DFT results

Formula  Space group  System  Functional  Remark  Isotropic ²⁹Si hyperfine coupling a [MHz]  Axial ²⁹Si hyperfine coupling b (A∥ = a + 2b) [MHz]
diamond cubic Si  Fd-3m  B on Si's site next to a vacancy of Si, charge 0, spin 1/2, about Cs symmetry, nucleus: Si with 3 Si at 2.34 Å, with the most spin  r²SCAN on HSE06 geometries  the isotropic part lacks core polarization  -313  -55.2